We ran DFT (PBEsol) on a neutral vacant Zr site (site 1 of 2) in ZrTiN<sub>2</sub> (space group P-3m1, #164) (48-site supercell, all Δμ = 0 relative to the elemental phases) and found that its formation energy is 3.40 eV.
When a neutral vacant Ge site (site 4 of 7) in SnSi<sub>6</sub>Ge<sub>7</sub> (space group Cm, #8) (42-site supercell, all Δμ = 0 relative to the elemental phases) is calculated with r2SCAN meta-GGA, the formation energy is 2.20 eV.
When a neutral Zr vacancy (12-fold site) in Zr4O (space group Pm-3m) (40-atom cell, O-rich) is calculated with r2SCAN meta-GGA, the formation energy is 1.26 eV.
When a neutral Ti vacancy (next to 6 N) in Ti3GaCN (space group P-3m1) (48-atom cell, from the pure elements) is calculated with DFT-LDA (remark: doubtful: it includes the strain energy of another functional's geometry), the formation energy is 4.05 eV.
When a neutral vacant Ta site (site 1 of 3) in Ta<sub>3</sub>NbO<sub>10</sub> (space group P1, #1) (28-site supercell, all Δμ = 0 relative to the elemental phases) is calculated with HSE06 hybrid DFT, the formation energy is 14.01 eV.
When a neutral P interstitial in Ga3PAsSb (space group P-4m2) (24-atom cell, from the pure elements) is calculated with HSE06 hybrid DFT (remark: doubtful: it includes the strain energy of another functional's geometry), the formation energy is 2.84 eV.
We ran DFT (PBEsol) on a neutral Ca vacancy in Ca2CuN2 (space group I4/mmm) (25-atom cell, from the pure elements) and found that its formation energy is 5.69 eV.
We ran HSE06 hybrid DFT on a neutral Cu antisite on the In site in Cu<sub>2</sub>BiInSe<sub>4</sub> (space group I-42m, #121) (32-site supercell, all Δμ = 0 relative to the elemental phases) (remark: doubtful: it includes the strain energy of another functional's geometry) and found that its formation energy is 1.86 eV.
We ran r2SCAN meta-GGA on a neutral S antisite on the P site in CsVP<sub>2</sub>S<sub>7</sub> (space group C2, #5) (33-site supercell, all Δμ = 0 relative to the elemental phases) and found that its formation energy is 2.89 eV.
When a neutral Mo antisite on the Al site (site 5 of 5) in Mo<sub>2</sub>NiAl<sub>9</sub> (space group P1, #1) (36-site supercell, all Δμ = 0 relative to the elemental phases) is calculated with r2SCAN+rVV10 (remark: doubtful: it includes the strain energy of another functional's geometry), the formation energy is 0.65 eV.
When a neutral vacant Ga site in La<sub>2</sub>Ir<sub>3</sub>Ga (space group R-3m, #166) (24-site supercell, all Δμ = 0 relative to the elemental phases) is calculated with r2SCAN meta-GGA, the formation energy is 2.66 eV.
We ran r2SCAN meta-GGA on a neutral K interstitial in K<sub>2</sub>NaAg<sub>3</sub>C<sub>6</sub>N<sub>6</sub> (space group P-31m, #162) (54-site supercell, all Δμ = 0 relative to the elemental phases) and found that its formation energy is -0.98 eV.